Simulation summary

Q: What does ωB97M-V//ωB97X-D3(BJ) give for the gas-phase dissociative ionization e⁻ + Mg(thd)2 → Mg(thd) + thd⁺ (rearranged) + 2 e⁻ (thd: 2,2,6,6-tetramethyl-3,5-heptanedionato) (remark: not checked against measurements)?
A: The minimum energy thermochemically required for the reaction at 0 K is 11.65 eV.

Task: estimate the rev-vdW-DF2 result for the reaction Al(hfac)(CH3)2* → Al(CH3)2* + hfac* on Al-terminated θ-CuAl2(001) (hfac: hexafluoroacetylacetonate).
Answer: Al–O distance in the transition state, breaking bond 3.16 Å, transition-state imaginary-mode wavenumber with immobile slab atoms, sign dropped 9 cm^-1, total net Bader charge of the adsorbed species in the TS geometry -2.42 e and zero-point energy correction to the forward activation energy -0.04 eV

Q: What does PBE0-D3(BJ) give for the gas-phase reaction ZnCl(OEt) → Zn(OEt) + Cl?
A: The reactant Zn-Cl distance to the leaving group is 2.067 Å, the total Wiberg-Mayer bond order to the leaving ligand is 0.52, the relaxed force constant of the cleaved bond, before cleavage is 267 N/m, the atoms-in-molecules (AIM) charge on the leaving ligand in the reactant is -0.57 e and the ΔE_elec for dissociation into unrelaxed fragments is 442 kJ/mol.

Q: What does HSE06-D3(BJ)//r2SCAN+rVV10 give for the reaction O-H* + MoO2Cl2 → O-MoO2Cl* + HCl on (OH + H)/Si(100)-(2×1) (1 OH and 1 H per dimer, all OH on the same side of the row) (1.18 nm² supercell) (remark: not checked against measurements)?
A: The energy change of reaction from isolated reactants to adsorbed products is -0.45 eV, the overall energy change of reaction from isolated reactants to isolated products is -0.34 eV and the energy required to desorb the gaseous product is 0.11 eV.

Q: What does HSEsol give for Ga on Sn's site next to a vacancy of O in rutile SnO2 (P42/mnm) (in its lowest form at each charge) (remark: not checked against measurements)?
A: The V_rel (q = +2, EF = VBM) is -2.2 Å3 and the charge-state +2 relaxation volume, Fermi level pinned to the conduction band edge is 14.9 Å3.

Task: estimate the DFT (LDA) result for wurtzite AlN with Ca on 16.7% of the cation sites and Zr on 16.7% of the cation sites ((0001) film at -1% biaxial strain, one quasi-random Al32Ca8Zr8N48 cell) (remark: the same calculation in r2SCAN+rVV10 missed its lab check).
Answer: thickness-mode electromechanical coupling coefficient kt² 11.2 %

Task: estimate the r2SCAN-D4//ωB97X-D3(BJ) result for the removal of one fluorine atom from an isolated MoF(NH2) molecule to leave Mo(NH2) (remark: not checked against measurements; a structure keeps a stray imaginary mode).
Answer: bond strength (BDE, 0 K) 5.60 eV

Q: What does HSE06//r2SCAN+rVV10 give for the reaction HCl(g) → HCl(surface, split or whole) on HCl-exposed a-HfO2 (initially 6.7 OH/nm²), HCl uptake 3.3 nm⁻² (1.20 nm² surface cell) (remark: not checked against measurements; a rebuilt layer, which a real surface needn't reach; one patch of a glass that a learned potential made)?
A: The mean reaction energy between zero coverage and this coverage is -1.12 eV and the average reaction energy from 1.7 per nm² to this coverage is -1.02 eV.

Task: estimate the DFT (LDA) result for tetragonal (P42/nmc) ZrO2 with Ca on 9.38% of the cation sites and compensating vacancies on 4.69% of the O sites (stress-free, one quasi-random Zr29Ca3O61 cell) (remark: the same calculation in r2SCAN+rVV10 missed its lab check; the polar phase is strongly distorted).
Answer: energy referenced to the polar Pca21 structure -70.3 meV per formula unit

Q: What does r2SCAN+rVV10 give for two layers of pseudomorphic Pd on W(110) (remark: the added element's arrangement is assumed)?
A: The d-band center position of Pd in the first atomic layer, with EF as zero is -1.64 eV.

Task: estimate the rev-vdW-DF2//r2SCAN+rVV10 result for the removal of one surface atom as SiO(g) on dimerized Si0.5Ge0.5(100) (2×1) with one H at each end of every dimer, after O adsorption at an areal density of 13.1 atoms per nm² (1.23 nm² surface cell) (remark: not checked against measurements; a rebuilt layer, which a real surface needn't reach; an upper bound; one random arrangement of the alloy).
Answer: E_removal (easiest site found, any ligands from the surface) 4.86 eV

Task: estimate the DFT-r2SCAN result for B_i in wurtzite gallium mononitride (minimum-energy geometry along the jump path) (remark: a rival form or path lies close; not checked against measurements).
Answer: min eig(Pij), elastic dipole tensor, q = +3, EF − E_VBM = 0 (positive for expansion) 14.1 eV, intermediate principal value of the elastic dipole tensor (positive = expansive) for charge state +3, Fermi level at the VBM 17.5 eV and P1 in the +3 charge state for EF = Ev (elastic dipole principal values ordered P1 ≥ P2 ≥ P3, positive for dilatation of the crystal) 17.5 eV

Q: What does transition-state theory on ωB97M-V//r2SCAN+rVV10 give for the etch step Cl2(g) → Cl (on 1 Al) + Cl (on 1 O) (Cl2 breaking its Cl-Cl bond) on bare (0001) surface of α-Al2O3 (1.37 nm² surface cell) (remark: not checked against measurements)?
A: The log10 of the rate of passing over the activation barrier in s⁻¹ per available site, gas reactant at 1 Torr, 25 °C is 0.4, the log10 of the rate of passing over the activation barrier in s⁻¹ per available site, gas reactant at 1 Torr, 250 °C is 1.1, the log10 of the rate of passing over the activation barrier in s⁻¹ per available site, gas reactant at 1 Torr, 600 °C is 1.7, the log10 of the kinetic constant in s⁻¹ for the adsorbed molecule passing over the barrier at 25 °C is 5.1, the log10 of the kinetic constant in s⁻¹ for the adsorbed molecule passing over the barrier at 250 °C is 8.2 and the log10 of the kinetic constant in s⁻¹ for the adsorbed molecule passing over the barrier at 600 °C is 9.9.

Q: What does DD-PBE0 on HSE06 geometries give for a B_Si-B_Si pair in alpha-quartz silicon(IV) oxide (P3221) (charge -1, spin 1/2, about C1 symmetry, nucleus: Si with 4 O at 1.59 to 1.63 Å, 3.42 Å from the atom with the most spin) (remark: the isotropic part lacks core polarization)?
A: The A_iso(²⁹Si) is 2.25 MHz and the A_dip(²⁹Si) (A∥ = A_iso + 2A_dip) is -0.35 MHz.

Q: What does rev-vdW-DF2 give for the reaction 27 Mo(s) + Mo(PhMe)2(g) → 14 Mo2C(s) + 8 H2(g) (remark: this method missed its lab check, putting depositions too far uphill)?
A: The electronic reaction energy ΔEr is -8.53 eV, the reaction free energy at 200 °C with each gas at 1 bar is -14.46 eV, the reaction free energy at 300 °C with each gas at 1 bar is -15.25 eV and the reaction free energy at 400 °C with each gas at 1 bar is -16.10 eV.

Task: estimate the r2SCAN+rVV10//rev-vdW-DF2 result for HMe-amd adsorbed on Rh(111) (HMe-amd: N,N'-dimethylacetamidine) (remark: the same calculation in rev-vdW-DF2 missed its lab check; the slab's lower magnetic state isn't used).
Answer: adsorption energy (negative values indicate binding) -2.40 eV and E_f [CH4(g)/NH3(g)/H2(g) reference] 2.74 eV

Q: What does r2SCAN+rVV10//rev-vdW-DF2 give for an adlayer of atomic Br on Si-terminated Mo3Si(110) (1.35 nm² cell) (remark: not checked against measurements; the surface itself rearranges)?
A: The adlayer formation energy per adsorbate at 10.3/nm², with gas-phase Br2 as the reference state is -1.35 eV.

Task: estimate the rev-vdW-DF2//r2SCAN+rVV10 result for the reaction Al* + F* + Hacac(g) → Al(acac)* + HF(g) at a top Al atom (originally bonded to 5 F) on α-AlF3(01-12) at its fivefold site (1.92 nm² cell) (remark: not checked against measurements).
Answer: reaction energy for uptake of the ligand -1.02 eV

Task: estimate the DFT-HSE06 result for Ba_Ta in B-ditantalum pentoxide (C2/c) (remark: this charge state isn't settled).
Answer: distance between Ba and its nearest neighbor O in the +1 charge state 2.47 Å, displacement of Ba from the lattice site in charge state +1 0.98 Å, distance between Ba and its nearest neighbor O in the 0 charge state 2.41 Å, displacement of Ba from the lattice site in charge state 0 1.00 Å, distance between Ba and its nearest neighbor O in the -3 charge state 2.37 Å and displacement of Ba from the lattice site in charge state -3 0.52 Å

Q: What does r2SCAN+rVV10 give for P42/nmc tetragonal Hf0.5Zr0.5O2, Al on 6.25% of cation sites, compensating O vacancies on 1.56% of O sites (epitaxial constraint: polar phase (111), biaxial strain +2%, orientation of lowest energy for this phase, 1 SQS, Hf15Zr15Al2O63) (remark: the tetragonal cell is distorted, and is tetragonal only on average)?
A: The effective coordination of O atoms is 3.1 and the mean interatomic distance from O to its bonded neighbors is 2.104 Å.

Task: estimate the DFT-r2SCAN result for hcp Cd (P63/mmc) (r2SCAN structure).
Answer: G/A (ballistic) across (0001) 0.573 ×10¹⁵ S/m², G/A (ballistic) across (10-10) 0.571 ×10¹⁵ S/m², G/A (ballistic) across (11-20) 0.615 ×10¹⁵ S/m² and G/A (ballistic) across (10-11) 0.599 ×10¹⁵ S/m²

Task: estimate the rev-vdW-DF2//r2SCAN+rVV10 result for the reaction Zn* + 2 F* + 2 SiH4(g) → Zn vacancy + ZnH2(g) + 2 SiH3F(g) at a top Zn atom (originally bonded to 4 F and 1 O) on fluorinated wurtzite ZnO(10-10) with 11.9 F/nm² (1.34 nm² surface cell) (remark: r2SCAN+rVV10 missed its lab check on which materials etch; the surface is metastable, as it has a lower form).
Answer: overall reaction energy per removed atom 1.00 eV

Task: estimate the PBE0-D3(BJ)//ωB97X-D3(BJ) result for the reactant complex of the gas-phase protolysis In(CH3)3 + HCOOH → In(HCOO)(CH3)2 + CH4 (singlet) (remark: not checked against measurements).
Answer: enthalpy relative to the separated reactants at 298 K -46.8 kJ/mol

Q: What does HSE06 on r2SCAN geometries give for an O atom (bonded to 3 In and 1 Zn; 2.75 Å from the defect) at interstitial H (charge -1; as H on metal; nearest metals Zn at 1.6 Å, Ga at 1.8 Å, In at 3.0 Å, In at 3.2 Å and Zn at 3.3 Å) in amorphous indium gallium zinc oxide with an atomic ratio of In:Ga:Zn = 2:1:1 (remark: such values missed their lab check; a learned potential made the glass; usually not the lowest form at this charge)?
A: The ¹⁷O quadrupole coupling constant (C_Q) is 3.94 MHz.